| crystal | symmetry | system | theory | remark | result |
|---|---|---|---|---|---|
| Ba2MgCu2 | No. 127 | - | r²SCAN+SOC | - | density of states within about 0.4 eV of the Fermi level 0.672 states/eV per atom |
| Ta3ReS6Se2 | No. 8 | Sb incorporated on the Se sublattice (Sb_Se), 1 of 4 replaced | r²SCAN+D3(BJ)-ATM | - | density of states within about 0.4 eV of the Fermi level 0.293 states/eV per atom |
| 1T-vanadium(IV) selenide | - | Pb incorporated on the vanadium sublattice (Pb_V), 11.1% Pb-doped | optPBE-vdW | - | density of states within about 0.4 eV of the Fermi level 0.726 states/eV per atom; net spin moment of the cell 0.001 μB; largest spin moment on one atom 0.003 μB |
| La2RuCo3 | No. 194 | Ag incorporated on the Ru sublattice (Ag_Ru), 1 of 6 replaced | HSE06 | - | density of states within about 0.4 eV of the Fermi level 0.576 states/eV per atom |
| CoPt3 | Pm-3m | Pd substituting for Co, 1 in 8 | BEEF-vdW | - | density of states within about 0.4 eV of the Fermi level 1.281 states/eV per atom; spin polarisation near the Fermi level -38.42 %; largest spin moment on one atom 2.005 μB |
| Sc5Si3 | No. 193 | Zr incorporated on the Sc sublattice (Zr_Sc) (8-fold site), 1 of 30 replaced | HISS | - | density of states within about 0.4 eV of the Fermi level 0.412 states/eV per atom |
| Pt2Ni2Cu2Al9 | No. 164 | Sn incorporated on the Al sublattice (Sn_Al) (next to 6 Ni), 1 of 27 replaced | r²SCAN+SOC | - | density of states within about 0.4 eV of the Fermi level 0.196 states/eV per atom |
| Sc3ZnGa2 | No. 123 | neutral Ga antisite on the Zn site (Ga_Zn), calculated in a cell of 24 atoms | PBEsol | - | density of states within about 0.4 eV of the Fermi level 0.552 states/eV per atom |
| hexagonal tungsten monocarbide | No. 187 | Zr incorporated on the W sublattice (Zr_W), 1 of 18 replaced | r²SCAN+SOC | - | density of states within about 0.4 eV of the Fermi level 0.238 states/eV per atom |
| Y2Co2Ga | No. 127 | neutral Co antisite on the Ga site (Co_Ga), calculated in a cell of 30 atoms | HSE06 | doubtful: the cells may be in different spin or electronic states, so their differences needn't come from the stated change | density of states within about 0.4 eV of the Fermi level 0.482 states/eV per atom; spin polarisation near the Fermi level -13.15 %; net spin moment of the cell 16.35 μB; largest spin moment on one atom 2.255 μB |
| TiSn2PtSe8 | No. 10 | neutral Se antisite on the Sn site (Se_Sn) (site 2 of 2), calculated in a cell of 24 atoms | r²SCAN+SOC | - | density of states within about 0.4 eV of the Fermi level 0.158 states/eV per atom |
| ZrNiSi | No. 62 | - | AM05 | - | density of states within about 0.4 eV of the Fermi level 0.491 states/eV per atom |
| C15 TiCo2 | No. 227 | Ga incorporated on the Co sublattice (Ga_Co), 25% Ga-doped | HSE06 | doubtful: the average over energy may be far from the value at the Fermi level itself, and can even change the other way | density of states within about 0.4 eV of the Fermi level 0.527 states/eV per atom |
| tantalum disilicide | No. 153 | Ir incorporated on the Si sublattice (Ir_Si), 1 of 18 replaced | HSE06 | - | density of states within about 0.4 eV of the Fermi level 0.275 states/eV per atom |
| Sc4Pd2AuAg | No. 166 | - | PBEsol | - | density of states within about 0.4 eV of the Fermi level 0.825 states/eV per atom |
| Hf6Zr2CN7 | Pmmm | - | r²SCAN+SOC | - | density of states within about 0.4 eV of the Fermi level 0.268 states/eV per atom |
| V9Te8 | P1 | Bi substituting for V (site 1 of 9), 1 in 18 | r²SCAN+D3(BJ)-ATM | doubtful | density of states within about 0.4 eV of the Fermi level 0.402 states/eV per atom; spin polarisation near the Fermi level 64.20 %; net spin moment of the cell 24 μB; largest spin moment on one atom 2.518 μB |
| HfTi3C2N2 | No. 12 | - | r2SCAN | - | density of states within about 0.4 eV of the Fermi level 0.325 states/eV per atom |
| HfTaTeSSe2 | No. 12 | - | HSE06+D3(BJ) | - | density of states within about 0.4 eV of the Fermi level 0.282 states/eV per atom |
| RuPdAs | No. 216 | P incorporated on the As sublattice (P_As), 1 of 16 replaced | HSE06 | - | density of states within about 0.4 eV of the Fermi level 0.351 states/eV per atom |
| 1T-titanium(IV) selenide | No. 164 | Lu incorporated on the Ti sublattice (Lu_Ti), 5.56% Lu-doped | PBEsol | - | density of states within about 0.4 eV of the Fermi level 0.321 states/eV per atom |
| Hf6N2O | No. 162 | Se incorporated on the N sublattice (Se_N), 1 of 6 replaced | r²SCAN+D3(BJ)-ATM+SOC | - | density of states within about 0.4 eV of the Fermi level 0.553 states/eV per atom |
| Y3MnAl3Ge2 | No. 189 | - | MS2 | - | density of states within about 0.4 eV of the Fermi level 0.426 states/eV per atom; spin polarisation near the Fermi level -34.75 %; largest spin moment on one atom 2.322 μB |
| Co4Ga3Al | P4/mmm | - | r2SCAN | - | density of states within about 0.4 eV of the Fermi level 0.558 states/eV per atom |
| PtPd3Al3Si | No. 146 | Ni incorporated on the Pt sublattice (Ni_Pt), 1 of 4 replaced | HSE06 | - | density of states within about 0.4 eV of the Fermi level 0.181 states/eV per atom |
| Ni9ZnGa2 | P4/mmm | Co substituting for Ni (site 3 of 4), 1 in 36 | r²SCAN+rVV10 | - | density of states within about 0.4 eV of the Fermi level 0.730 states/eV per atom; spin polarisation near the Fermi level -53.71 %; net spin moment of the cell 14.8 μB; largest spin moment on one atom 1.861 μB |
| Sc2Ir3Rh3B4 | No. 10 | - | BEEF-vdW | - | density of states within about 0.4 eV of the Fermi level 0.438 states/eV per atom |
| Hf2WAl3 | No. 166 | - | LDA | - | density of states within about 0.4 eV of the Fermi level 0.648 states/eV per atom |
| Ni6Sn7Bi | No. 6 | Pb incorporated on the Sn sublattice (Pb_Sn) (site 5 of 7), 1 of 14 replaced | AM05 | - | density of states within about 0.4 eV of the Fermi level 0.462 states/eV per atom |
| Ag5InSn | No. 123 | Ge incorporated on the Sn sublattice (Ge_Sn), 1 of 4 replaced | r2SCAN | doubtful | density of states within about 0.4 eV of the Fermi level 0.347 states/eV per atom |
| Ti2RhNiSb2 | No. 160 | - | HISS | - | density of states within about 0.4 eV of the Fermi level 0.422 states/eV per atom |
| Nb6Mo5Mn | No. 71 | neutral H at an interstitial site (H_i), calculated in a cell of 24 atoms | r²SCAN+rVV10 | - | density of states within about 0.4 eV of the Fermi level 0.602 states/eV per atom |